Computed values

1. orthorhombic ZrCrSi4C6 in Pmm2, -1% uniaxial strain along [001]: DFT (r2SCAN) longest distance from Cr to its first shell of neighbours 1.963 Å, mean transverse strain 0.313 %
2. Sc2Cr2CSi2 in C2/m, at 8 GPa: DFT (r2SCAN) longest distance from Cr to its first shell of neighbours 1.857 Å, change in volume -4.572 %
3. Ta3Cr5 in Cmmm, +3% uniaxial strain along [010]: DFT (r2SCAN) longest distance from Cr to its first shell of neighbours 3.140 Å, mean transverse strain -1.019 %
4. orthorhombic intermetallic Cr3Fe5 in Cmmm, +1% biaxial strain in the (001) plane: DFT-PBEsol (remark: doubtful) longest distance from Cr to its first shell of neighbours 2.513 Å, strain normal to the (001) plane -1.194 %
5. orthorhombic CrFCl2 in Immm, +2% biaxial strain in the (001) plane: r2SCAN+rVV10 longest distance from Cr to its first shell of neighbours 1.955 Å, strain normal to the (001) plane -1.947 %
6. orthorhombic MoCr2Ge (molybdenum chromium germanide) in Ama2, at 6 GPa: DFT (r2SCAN) longest distance from Cr to its first shell of neighbours 2.896 Å, change in volume -2.251 %
7. orthorhombic Cr3B4 (chromium boride) in Immm: DFT (r2SCAN) longest distance from Cr to its first shell of neighbours 2.328 Å
8. monoclinic silver chromium thiophosphate in P2/c, -2.4% uniaxial strain along [001]: r2SCAN+rVV10 (remark: not the ground state) longest distance from Cr to its first shell of neighbours 2.437 Å, mean transverse strain 0.566 %